Simulation summary

## m-phase HfO2(010) film between TiN(001) contacts, Hf atom (bonded to 6 O at 1.99 to 2.26 Å and 1 N at 2.69 Å; 2.7 Å into the monoclinic HfO2(010) from the electrode's outer plane) in a stack
LAK ΔSCF on r2SCAN geometries results
remark: atoms' shifts narrowly missed their lab check; one small model of the interface; the stack has a lower, rebuilt form; a final state screened by an electron from the metal, up to 1 eV under the poorly screened one; the oxide's binding energies are probably too high
difference of the Hf 4f binding energy from that of gaseous HfF4 (the solid's counted from the Fermi level, and the gas's from the vacuum level): -8.01 eV